Simulation summary

Task: estimate the DFT-PBE result for the (11-20) surface of GaAlN<sub>2</sub> (space group #156) (slab thickness = 7.9 Å).
Answer: ionisation energy 5.68 eV

Q: What does DFT-PBEsol give for the (0 0 1) surface of HfO<sub>2</sub> (space group #61) (slab thickness = 15.2 Å)?
A: The ionisation energy is 7.28 eV.

Task: estimate the DFT-PBEsol result for the (1 0 0) surface of Al<sub>5</sub>P<sub>3</sub>As<sub>2</sub> (space group #44) (slab thickness = 7.9 Å).
Answer: ionisation energy 5.62 eV

Q: What does DFT-HSE06 give for the (11-20) surface of Sc3AlN4 (space group R-3m) (4.7 Å film)?
A: The ionisation energy is 3.78 eV.

Task: estimate the r2SCAN+D3(BJ) result for a nanosheet of In<sub>2</sub>SeS (space group #6) (2L).
Answer: ionisation energy 6.09 eV

Task: estimate the DFT-PBEsol result for the (10-10) surface of GaN (slab thickness = 11.2 Å).
Answer: ionisation energy 5.76 eV
As measured, GaN (P63mc) has an ionisation energy of 7.5 eV (p-type; sum of electron affinity and band gap).

Q: What does r2SCAN+D3(BJ)-ATM give for the (0 0 1) surface of stishovite (SiO<sub>2</sub>) (slab thickness = 5.4 Å)?
A: The ionisation energy is 8.26 eV.
Measurements on SiO2 (amorphous) find an ionisation energy of 9.4 eV.

Q: What does WC give for the (11-20) surface of Cd2HgS2Se (space group P3m1) (8.6 Å film)?
A: The ionisation energy is 5.80 eV.

Task: estimate the DFT-PBE result for the (1 0 0) surface of Cd<sub>4</sub>HgTe<sub>5</sub> (space group #44) (slab thickness = 4.6 Å).
Answer: ionisation energy 5.18 eV

Task: estimate the DFT-PBE result for the (0001) surface of ilmenite CdSnO<sub>3</sub> (slab thickness = 15.0 Å).
Answer: ionisation energy 6.29 eV

Q: What does HSE06@PBE give for the (0001) surface of beta-Ge3N4 (space group P63/m) (7.8 Å film)?
A: The ionisation energy is 6.80 eV.

Task: estimate the r2SCAN+D3(BJ) result for the (0 1 0) surface of In<sub>2</sub>GaAs<sub>2</sub>Sb (space group #44) (slab thickness = 19.3 Å).
Answer: ionisation energy 4.74 eV